1. amorphous InGaZnO4 (cooled at 270 K/ps), O atom (bonded to 2 In, 1 Ga and 1 Zn; 3.14 Å from the defect) at interstitial H (charge -1; as a hydroxyl; nearest metals Ga at 2.5 Å, Ga at 2.6 Å, Zn at 2.6 Å, Ga at 2.8 Å and Zn at 2.9 Å): r²SCAN (remark: not checked against measurements; a learned potential made the glass; it may ionize in a larger cell; metals trap two of the electrons, and in HSE06 such forms are almost never as stable as charge +1; without the cell's charged background, about 0.2 eV higher per unit of positive charge; with the core hole its sign may differ) initial-state ΔBE(O 1s) vs. the O mean in the defect-free film 0.39 eV, initial-state chemical shift of the O 1s XPS binding energy from the same atom's defect-free value 0.17 eV
2. amorphous SiO2 with 4.1 OH/nm², reaction [C5H9O2]* + MoCl5 → Cl* + [C5H9O2]MoCl4 at a full inhibitor layer of pivalic acid (bound by tBuCOOH + OH* → C5H9O2* + H2O; 2.8 per nm²), surface cell area 1.45 nm²: r²SCAN+rVV10 (remark: not checked against measurements; an unconfirmed saddle; one patch of a glass that a learned potential made; the slab has a lower form) saddle-point energy relative to the isolated reactants 0.12 eV, activation energy from the adsorbed state 1.05 eV